DFT results

## Na3AsS4 [Pmn21]
r2SCAN+D3(BJ)-ATM results
remark: doubtful: it includes the strain energy of another functional's geometry
formation energy: -0.93 eV/atom

## HfTiNi2Ge4 [P4mm]
PET-OMat-S (machine-learned potential) results
formation energy: -0.48 eV/atom

## Pb$_2$GeSn [No. 166]
BEEF-vdW results
formation energy: 0.21 eV/atom

## IrRu3 [P63/mmc]
revTPSS results
remark: doubtful: it includes the strain energy of another functional's geometry
formation energy: -0.05 eV/atom

## SrPtWO6 [P312]
DFT (PBEsol) results
formation energy: -1.93 eV/atom

## V$_2$CGa [No. 166]
SG4 results
formation energy: -0.54 eV/atom

## HfTi$_2$S$_6$ [No. 12]
r2SCAN+D3(BJ) results
formation energy: -1.68 eV/atom

## Cd$_3$Ir$_2$Ag [No. 123]
hybrid DFT (HSE06) results
formation energy: 0.13 eV/atom